amorphous In-Ga-Zn-O (In:Ga:Zn = 3:2:1), Zn atom (bonded to 4 O at 1.89 to 2.06 Å), quenched, defect-free, sample ID 6; DFT (r2SCAN) (remark: such values missed their lab check; a learned potential made the glass); ⁶⁷Zn NMR quadrupolar coupling parameter C_Q: -21.5 MHz; electric field gradient asymmetry parameter: 0.72
Si on Hf's site near the interface of HfO2/SiO2 on Si(001), 0.2 Å into the amorphous SiO2 from interface 3, the second interface of SiO2 with HfO2, at a site bonded to 6 O, Fermi level at the VBM of Si, against Si and hcp Hf; hybrid DFT (HSE06) (remark: one site in one model; a hybrid's energy for a metal is a doubtful reference; not checked against measurements); defect formation energy in charge state 0: 3.42 eV
HfZrO4 (hafnium zirconium oxide) [#7], (La_Hf + Y_Hf) complex, polar orthorhombic phase, Hf and Zr in alternate (001) planes, charge 0, atom: O with 1 O at 1.49 Å, 1 Zr at 2.15 Å, 1 Y at 2.25 Å and 1 La at 2.49 Å, 2.3 Å from the defect; DFT (r2SCAN); net Bader charge on O in the ground state: -0.75 e; O Bader charge variation ΔQ with respect to the perfect lattice: 0.57 e
S-for-Si substitution at the (211) twin boundary in C11b MoSi2, A = 0.85 nm² per solute; DFT (r2SCAN) (remark: not checked against measurements); surface segregation energy from a substitutional site in bulk MoSi2, solute at its most stable site on either fracture surface (negative if bound): -2.76 eV
4H-SiC, (C_Si + P_Si) complex, 4H polytype, charge -1, on the Si site with 4 C at 1.88 to 1.89 Å, atom: C with 3 C at 1.60 to 1.61 Å, part of the defect; r2SCAN ΔSCF (remark: such values missed their lab check); ΔEB(C 1s) relative to the perfect-crystal C site average: 0.73 eV; initial-state contribution to the C 1s core-level shift relative to the average over C sites in the perfect crystal: 1.32 eV; final-state relaxation contribution to the C 1s BE shift from the perfect-lattice C site average: -0.59 eV
S substituting for O near the interface of amorphous HfO2 on single-layer WS2, 6.0 Å into the amorphous HfO2 from interface 1, at a site bonded to 3 Hf, Fermi level at the VBM of monolayer WS2, against orthorhombic S8 and O2 molecules; r2SCAN+rVV10 (remark: one site in one model; not checked against measurements); defect formation energy in charge state +2: 2.99 eV; defect formation energy in charge state +1: 3.74 eV; defect formation energy in charge state 0: 3.55 eV
MoS2 (molybdenum sulfide), recoiling S atom, 2H, PKA with 3 Mo neighbours, 150 atoms, T = 0 K, r2SCAN+rVV10 lattice, direction [-0.18 -0.82 1 0.12], 50° from the closest bond vector, passing 0.8 Å from the Mo atom 3.9 Å ahead, one run with E_PKA = 24.8 eV; r2SCAN molecular dynamics; recoil atom kinetic energy after 3.7 fs: 23.51 eV; recoil atom kinetic energy after 5.61 fs: 21.93 eV; recoil atom kinetic energy after 8.62 fs: 18.89 eV; recoil atom kinetic energy after 11.87 fs: 16.25 eV; recoil atom kinetic energy after 17.8 fs: 12.76 eV; recoil atom kinetic energy after 26.74 fs: 5.57 eV
the reaction CCF* → CF* + C* on Ir(100); r2SCAN+rVV10//rev-vdW-DF2 (remark: the same calculation in rev-vdW-DF2 missed its lab check); activation energy (Ea) relative to the adsorbed reactant state: 0.96 eV
hydroxylated monoclinic HfO2(-111) surface (2.3 terminal OH/nm², 2.3 bridging OH/nm²), surface Hf atom (bonded to 6 O, and to O of the adsorbate; 1.6 Å below the adsorbate-free surface's top heavy atom; one of 2 alike) beside intact adsorbed SO2, coverage = 0.76/nm2; HSE06 ΔSCF on r2SCAN+rVV10 geometries (remark: its lab check passed, but had no case like this; its calibration, in a metal, may not carry over; less sure for a transition metal in a compound); binding energy Eb of the hafnium 4f7/2 level with respect to the vacuum level of the surface without adsorbates (calibrated to one measured line): 21.65 eV
WSe2 (tungsten selenide), recoiling Se atom, 2H, struck atom bonded to 3 W, 150-atom supercell, T = 0 K, r2SCAN+rVV10 lattice, kick direction near 3° off [0001], 47° from pointing at a bonded neighbour, straight-line path 0.2 Å from the Se atom 3.3 Å in front, one run after a 42.8 eV kick; r2SCAN molecular dynamics; recoil atom kinetic energy after 5.55 fs: 39.68 eV; recoil atom kinetic energy after 9.05 fs: 34.36 eV; recoil atom kinetic energy after 12.86 fs: 27.21 eV; recoil atom kinetic energy after 18.88 fs: 15.70 eV; recoil atom kinetic energy after 27.62 fs: 1.76 eV; recoil atom kinetic energy after 41.89 fs: 0.48 eV
amorphous In-Ga-Zn-O (In:Ga:Zn = 1:4:1), O atom (bonded to 1 In, 2 Ga and 1 Zn at 1.82 to 2.52 Å), quenched, defect-free, sample ID 4; DFT (r2SCAN) (remark: such values missed their lab check; a learned potential made the glass; the sign means little, as η is near 1); NQCC C_Q for ¹⁷O: 4.24 MHz; electric field gradient asymmetry parameter: 0.92
α-cristobalite SiO2(101) slab bearing 4.9 single silanols (≡Si-OH) per square nanometer of surface, band of the bend of CH bonded to two C and Hf (the 7th highest in wavenumber of 7 such; 2 modes per cell) at the reacting site after the step O-H* + Hf(MeCp)2Me(OMe) → O-Hf(MeCp)Me(OMe)* + MeCpH, 1.6 nm² per periodic cell; r2SCAN+rVV10 (remark: not checked against measurements; the product may have lower forms); absolute IR intensity A per cell (E-field perpendicular to the surface): 41 km/mol